Calculated properties

When Be2F8RbTl [C2/m] is calculated with r2SCAN meta-GGA, the ΔHf is -2.9 eV per atom.

We ran r2SCAN meta-GGA on FeGa2Hf3Ta3 [P-62m] and found that its ΔHf is -0.3 eV per atom.

We ran r2SCAN meta-GGA on TiMnPt6 [P4/mmm] and found that its ΔHf is -0.7 eV per atom.

When F6NiPuTl [P-31c] is calculated with r2SCAN+U, the ΔHf is -2.9 eV per atom.

We ran r2SCAN meta-GGA on Al6Ga8Zn [P-3] and found that its ΔHf is 0.1 eV per atom.

We ran r2SCAN meta-GGA on Zr2NiPt9 [P4/mmm] and found that its ΔHf is -0.8 eV per atom.

We ran r2SCAN meta-GGA on LaScZn3 [Cmcm] and found that its ΔHf is -0.3 eV per atom.

We ran r2SCAN meta-GGA on NPtZr3 [Cmcm] and found that its ΔHf is -1.4 eV per atom.

When LaS [P6_3/mmc] is calculated with r2SCAN+rVV10, the ΔHf is -2.4 eV per atom. As measured, LaS (Fm-3m) has a formation enthalpy of -456 kJ/mol (298 K).

When RbNb3O6(TeO3)2 [Pbcm] is calculated with r2SCAN meta-GGA, the ΔHf is -2.3 eV per atom.

When Ag2AsKSSe3 [Cm] is calculated with r2SCAN+rVV10, the ΔHf is -0.4 eV per atom.

We ran r2SCAN meta-GGA on hilgardite-type B5BrEu2O9 and found that its ΔHf is -2.8 eV per atom.

When Nb2Fe3Cu [P63/mmc] is calculated with r2SCAN meta-GGA, the ΔHf is 0.0 eV per atom.

We ran r2SCAN meta-GGA on ZrPtZnIn [F-43m] and found that its ΔHf is -0.6 eV per atom.

When Al2CrCuIr2V2 [P-4m2] is calculated with r2SCAN meta-GGA, the ΔHf is -0.5 eV per atom.

When GdNa3O8P2 [P-1] is calculated with r2SCAN meta-GGA, the ΔHf is -2.8 eV per atom.

We ran r2SCAN+rVV10 on I6PbSn2 [R-3m] and found that its ΔHf is -0.6 eV per atom.

When MnNb3 [Immm] is calculated with r2SCAN meta-GGA, the ΔHf is 0.1 eV per atom.

We ran r2SCAN+U on Cs3F9Ni2Sr [P-3m1] and found that its ΔHf is -3.0 eV per atom.

When CsNd2CuS4 [Cmcm] is calculated with r2SCAN+rVV10, the ΔHf is -1.9 eV per atom.

We ran r2SCAN meta-GGA on CuGa5In [P4/mmm] and found that its ΔHf is 0.1 eV per atom.

When Nb25S48 [Cm] is calculated with r2SCAN meta-GGA, the ΔHf is -1.2 eV per atom.

We ran r2SCAN meta-GGA on ruarsite (AsRuS) [P2_1/c] and found that its ΔHf is -0.6 eV per atom.

We ran r2SCAN+U on BiCeFe2O6 [Pc] and found that its ΔHf is -2.2 eV per atom.

When MgNdSn [I4/mmm] is calculated with r2SCAN meta-GGA, the ΔHf is -0.7 eV per atom.

We ran r2SCAN+rVV10 on Na3Nd2HoSe6 [C2/m] and found that its ΔHf is -2.0 eV per atom.

We ran r2SCAN meta-GGA on F4IK [I4/mcm] and found that its ΔHf is -2.0 eV per atom.

We ran r2SCAN meta-GGA on AgAlPdTi [F-43m] and found that its ΔHf is -0.4 eV per atom.

When Cl2FKMg [P4/mmm] is calculated with r2SCAN meta-GGA, the ΔHf is -2.7 eV per atom.

When Ag2IrO5 [C2/c] is calculated with r2SCAN meta-GGA, the ΔHf is -0.4 eV per atom.

When IrPt2Zn3Zr3 [P-62m] is calculated with r2SCAN meta-GGA, the ΔHf is -0.8 eV per atom.

We ran r2SCAN+U on CrO5V2 [Cc] and found that its ΔHf is -2.5 eV per atom.